Sr3PtCu [#11]
functional: DFT-r2SCAN
states at Fermi level with spin-orbit coupling: 0.58 per eV per atom

VNiPt2 [#139]
functional: DFT-r2SCAN
states at Fermi level with spin-orbit coupling: 0.80 per eV per atom
cohesive energy with spin-orbit coupling: 5.36 eV/atom

Ba2PdSn3 [Fmmm]
functional: DFT-r2SCAN
states at Fermi level with spin-orbit coupling: 0.55 per eV per atom

Ni2AuZn [#123]
functional: DFT-r2SCAN
states at Fermi level with spin-orbit coupling: 0.82 per eV per atom